thermal ALD of Ni on Ni(111) from Ni(tmeda)Cl2, then HCOOH, doses: 10 Pa for 2 s then 100 Pa for 10 s, with 5 s purges, tmeda: tetramethylethylenediamine
functional: a mean-field microkinetic model on RPBE//rev-vdW-DF2 (worse than guessing on published processes)
remark: this model missed its lab check; the model has no sink for the precursor's carbon, so any that stays limits growth; the precursor may be bound too weakly, as this method favours another spin; no growth of Ni, with solid C favoured; that may be false, as this functional puts deposition too far uphill
net growth per cycle of nickel at a deposition temperature of 100 °C: 0.00 atoms/nm²
net growth per cycle of nickel at a deposition temperature of 200 °C: 0.00 atoms/nm²
net growth per cycle of nickel at a deposition temperature of 300 °C: 0.13 atoms/nm²